Task: estimate the CAM-B3LYP+SOC result for ThHfI8 (I-4m2).
Answer: lowest ω_opt(Γ) (< 0 if imaginary) -42.34 cm^-1

Task: estimate the B1WC result for Rb4HCl2Br (P2/m).
Answer: calculated smallest valence-to-conduction band gap at the same k-point 4.840 eV

Q: What does DFT (PBEsol) give for Ga3In2P3O3 (Pmm2)?
A: The formation enthalpy is -0.8 eV per atom.

Task: estimate the TM result for SnAl4Ni (P4/mmm).
Answer: formation enthalpy -0.1 eV per atom

Task: estimate the PET-OMAD-S (machine-learned potential) result for InMgCa (P4/nmm).
Answer: formation enthalpy -0.4 eV per atom

Task: estimate the DFT (PBEsol) result for ordered Nb0.5Ta0.5W2 (Cmmm).
Answer: bulk modulus 278 GPa

Task: estimate the r2SCANh result for AlAgMg2Te4 (I-42m).
Answer: calculated band-gap energy 2.8 eV

Task: estimate the DFT (r2SCAN) result for TlInBi2S4 (R-3m) (2 + 2 superlattice).
Answer: formation enthalpy -0.5 eV per atom